With r2SCAN meta-GGA, we obtain for Mg3Ag12Cd3Al2 [R-3m] a solar absorption efficiency of a flat surface of 20 %, a −ε1/ε2 at 633 nm of 1.35, a R at 633 nm of 69 %, a T_vis (daylight, 10 nm thick film) of 38 %, a difference in reflectivity between polarization directions at a wavelength of 633 nm of 12 points and an intermediate principal plasma energy normalized to the largest of 1.
Calculations on copper(I) tetrabromoaluminate (CuAlBr4) [P-42c] with r2SCAN+rVV10 yield a mass density of 4.08 g/cm^3, a decomposition energy (negative if stable) of -13 meV atom⁻¹ and an atomization energy per atom of 3.26 eV per atom.
Calculations on CaCdIn6 [Fm-3m] with r2SCAN, from the optical spectrum yield a Drude plasma frequency of 7.55 eV.
Calculations on CdZr(BO3)2 [R-3] with r2SCAN meta-GGA yield an electronic dielectric permittivity εel (r2SCAN meta-GGA) of 3.64.
Calculations on AgCaBr3 [P-6c2] (temperature: 300) with PET-OMAD, anharmonic (SCPH) (on a structure that the potential relaxed and DFT didn't) yield a MLIP-based SCPH lowest static phonon frequency of the superlattice at 300 K of -7 1/cm, a static-limit frequency of the lowest-lying mode that doubles the unit cell, from SCPH at 300 K with a machine-learned force field of -7 1/cm, an anharmonicity metric σA (MLFF-based SCPH, T = 300 K) of 0.44 and a MLIP-based SCPH lattice vibrational free energy at 300 K of -70.1 meV atom⁻¹.
With HSE06+D3, we obtain for AlHS [P3m1] an E_form of -0.6 eV per atom.
Calculations on BaHg2O2 [C2/m] with r2SCAN+rVV10 yield an E_form of -1.4 eV per atom.
With r2SCAN meta-GGA, we obtain for Rb2W4O13 [Cmm2] a maximum energy harvesting figure of merit e31,f²/ε of 15.8 GPa.